Calculated properties

r2SCAN predicts that hexagonal Mg2PtAl (P63/mmc, No. 194) has a formation energy of -0.76 eV per atom.
r2SCAN gives tetragonal V2GaS4 (I41/amd, No. 141) a formation energy of -1.15 eV per atom.
PBEsol gives Pd4PtSe (C2/m) a formation energy of -0.07 eV per atom.
PET-OMat-S (machine-learned potential) gives cubic Ta8V3CrIr4 (Pm-3m, No. 221) a formation energy of -0.37 eV per atom.
HSE06 predicts that rhombohedral NaYIn2I6 (R3, No. 146) has a formation energy of -1.20 eV per atom.
SOGGA predicts that tetragonal Cu4SnO5 (I4/m, No. 87) has a formation energy of -0.69 eV per atom.
PET-OMat-S (machine-learned potential) predicts that tetragonal Hf8Co (I4/mmm, No. 139) has a formation energy of 0.08 eV per atom.
HSE06 predicts that cubic Mo6RhPd (Pm-3, No. 200) has a formation energy of 0.10 eV per atom.
WC predicts that Cd3Hg2Se5 (Imm2) (remark: doubtful: it includes the strain energy of another functional's geometry) has a formation energy of -0.42 eV per atom.
HSE06 predicts that orthorhombic MnAg5 (Cmmm, No. 65) (remark: doubtful: it includes the strain energy of another functional's geometry) has a formation energy of -0.01 eV per atom.
SevenNet-l3i5 (machine-learned potential) gives tetragonal Zr4NbC5 (I4/m, No. 87) a formation energy of -0.82 eV per atom.
PBEsol gives ScBiSe3 (P21/m) a formation energy of -1.02 eV per atom.
PBEsol+D3 predicts that Cu2PbTe3 (Imm2) (remark: doubtful: it includes the strain energy of another functional's geometry) has a formation energy of 0.00 eV per atom.
rev-vdW-DF2 gives orthorhombic ordered Sn0.5Si0.5C (Pmm2, No. 25) a formation energy of 0.77 eV per atom.
SCAN predicts that trigonal PbZn5S6 (P3m1, No. 156) (remark: doubtful: it includes the strain energy of another functional's geometry) has a formation energy of -0.83 eV per atom.
TM predicts that BaPd (Pnma) (remark: doubtful: it includes the strain energy of another functional's geometry) has a formation energy of -0.39 eV per atom.